Simulation summary

compound, case, method, remark, result
reaction Ru(dmpd)2* → Ru(CH3C(CH)CHC(CH2)CH3)(dmpd)* + H* on Ru(10-15) precovered with 5.9 O per nm², "1.69 nm² cell, dmpd: 2,4-dimethylpentadienyl", RPBE//rev-vdW-DF2, "the layer rearranges into a higher form than its reference, and a lower one may exist; the search may have missed a lower arrangement of the layer", "Ea,app (from the gas-phase reactant) 1.74 eV"
dissociation of adsorbed (CH3)2NNH2 into adsorbed N(CH3)2 and NH2 on Ir(111) with 1.9 cyclopentadienyl (Cp) per nm² already adsorbed, supercell area of 1.61 nm², rev-vdW-DF2, this method missed its lab check on clean surfaces' barriers; the layer has a lower arrangement that the search missed; any barrier to entering the layer is left out, "Ea,app (from the gas-phase reactant) -1.11 eV"
decomposition of surface-bound MoO2Br2 to surface-bound MoO2Br and Br on Mo(110) with 23.2 coadsorbed B atoms per nm², supercell area of 1.12 nm², optB88-vdW//rev-vdW-DF2, the same calculation in rev-vdW-DF2 missed its lab check on clean surfaces' barriers; the saddle has no imaginary mode on a rigid slab, "Ea,app (from the gas-phase reactant) -1.94 eV; transition-state energy relative to that on the clean surface, both referenced to the gas phase 3.18 eV"
dissociation of adsorbed H2O2 into 2 adsorbed OH on Rh(111) with 3.0 preadsorbed CH2CHCH2 per nm², supercell area of 1.01 nm², RPBE//rev-vdW-DF2, any barrier to entering the layer is left out, "Ea,app (from the gas-phase reactant) 0.31 eV"